Ag3TaTe2Se2 [Cmm2]; r2SCAN and r2SCAN+rVV10; highest polar longitudinal frequency: 258 cm-1
Ta2O5 [C2/m]; r2SCAN meta-GGA; highest polar longitudinal frequency: 1008 cm-1
PdSi3P2 [P1]; r2SCAN meta-GGA; highest polar longitudinal frequency: 505 cm-1
BaDyCuTe3 [Cmcm]; r2SCAN and r2SCAN+rVV10; highest polar longitudinal frequency: 173 cm-1
ilmenite-type CuVO3 [R-3]; r2SCAN meta-GGA; highest polar longitudinal frequency: 711 cm-1
Lu4Zr3O12 [P1]; r2SCAN meta-GGA; highest polar longitudinal frequency: 725 cm-1
ordered GeSe0.5S0.5 [Pmc2_1]; r2SCAN and r2SCAN+rVV10; highest polar longitudinal frequency: 323 cm-1
CaCuGe2O6 [C2/c]; r2SCAN and HSE06; highest polar longitudinal frequency: 873 cm-1
C9H17NO6 [P21]; r2SCAN and r2SCAN+rVV10; highest polar longitudinal frequency: 3607 cm-1
β-Cd(OH)2; r2SCAN and r2SCAN+rVV10; highest polar longitudinal frequency: 3776 cm-1
SrSbF5 [Pbcm]; r2SCAN meta-GGA; highest polar longitudinal frequency: 553 cm-1
Gd2WO6 [P2/c]; r2SCAN and HSE06; highest polar longitudinal frequency: 850 cm-1
BaSnV2O8 [C2/m]; r2SCAN meta-GGA; highest polar longitudinal frequency: 993 cm-1
moganite (SiO2); r2SCAN meta-GGA; highest polar longitudinal frequency: 1255 cm-1
LiGaS2 [Pna2_1]; r2SCAN meta-GGA; highest polar longitudinal frequency: 443 cm-1
CsK2Ho(PO4)2 [P-3m1]; r2SCAN meta-GGA; highest polar longitudinal frequency: 1170 cm-1